Calculations on LiTlC (F-43m) with WC yield an E_f of 0.75 eV atom⁻¹.
With optB86b-vdW, we obtain for AuAlTe2 (I-42d) an E_f of -0.23 eV atom⁻¹.